Simulation summary

1. Cu4Ga3Ge [R3]: anisotropic Eliashberg theory in r2SCAN superconducting temperature by anisotropic Eliashberg theory in r2SCAN 2.8 K
2. Al6Co2Ga3Sr(0001) surface [P6/mmm], spin-paired calculation: r2SCAN surface energy 1.35 J/m2
3. Ba7Fe2KNb3O24Ti3 [R3m]: PBEsol+U static dielectric constant 141.9
4. B2C14Ca [Fmm2]: r2SCAN, at 300 K with vibrations volume at 300 K with vibrations by r2SCAN 11.65 Å³ per atom
5. GePaTe [I4/mmm]: r2SCAN+rVV10 (remark: the magnetic order is undecided) largest atomic moment 0.24 μB, magnetisation 0.05 T, size of the spin polarisation at Fermi level 37 %, lead of parallel spins over the best other order -1 meV per magnetic atom
6. Sc2Si4O11 [C2/c]: r2SCAN volume 11.5 Å³/atom
7. Al3B3H3O12Y [R3]: r2SCAN+rVV10 bulk modulus 162 GPa
8. Sb3Se6Y [Pm]: TASK computed excess of the least direct gap over the band gap in TASK 0.14 eV
9. CuNi3O4 [C2/m]: r2SCAN+U+rVV10 largest atomic moment 1.65 μB, magnetisation 0.00 T, lead of parallel spins over the best other order -108 meV per magnetic atom
10. zircon-type scandium phosphate [I41/amd]: r2SCAN density 3.69 g/cm³, energy above competing phases -151 meV/atom, cohesive energy 6.29 eV/atom [observed: density = 3.71 g/cm³ (pretulite, calculated from X-ray cell)]
11. Ni2Pd3 [P4/m]: r2SCAN computed band gap 0.00 eV
12. BiCoO(PO4) [P21/c]: r2SCAN+U density 6.13 g/cm³, energy above competing phases -16 meV/atom
13. molybdenum(III) oxide(100) surface [Pbcn]: r2SCAN+U ionization potential 4.07 eV
14. AsInSe2Ta2 [P-6m2]: r2SCAN with spin-orbit coupling mean spin splitting at the Fermi level in r2SCAN 108 meV
15. Au12Re3Ta8W [P4mm]: r2SCAN magnetic moment 0.00 μB/atom
16. neodymium cuprate [Cmce]: r2SCAN+U with the gap of HSE06, with independent particles film's extinction coefficient k at 193 nm 0.17, film's refractive index n at 193 nm 2.45
17. Ba4FeO12Sb2Sr [Aea2]: r2SCAN+U volume 14.8 Å³/atom
18. CuAu-ordered AlGaN2: HSE06 computed least direct gap 4.17 eV, computed band gap with spin-orbit coupling 4.16 eV
19. BeS3Sc4Si [P3m1]: r2SCAN formation energy -1.64 eV/atom
20. BeGe2N4Zn [I-4]: QSGW with the vertex band gap by QSGW with the vertex 4.50 eV, least direct gap by QSGW with the vertex 4.50 eV
21. YAgGeTe3 [R3m]: r2SCAN magnetic moment 0.00 μB/atom
22. La2Y [I4/mmm]: PBEsol magnetic moment 0.00 μB/atom
23. F6Li3U [Cmcm]: harmonic phonons (r2SCAN+U, with PBEsol+U's Born charges) lowest optical phonon at Γ (negative if imaginary) by r2SCAN+U 51 cm⁻¹, highest phonon at Γ without the LO shift by r2SCAN+U 632 cm⁻¹, lowest phonon among the waves that double the cell (negative if imaginary) by r2SCAN+U 17 cm⁻¹, most imaginary phonon (negative, or 0 if there is none) by r2SCAN+U 0 cm⁻¹, top of the phonon spectrum by r2SCAN+U 646 cm⁻¹, mean phonon frequency by r2SCAN+U 288 cm⁻¹
24. GaInP2 [P3m1]: r2SCAN bulk modulus 75 GPa